Computed values

CdB2HfO6 (R-3) was studied in optB88-vdW, where its mean electron mass equals 0.60 electron masses.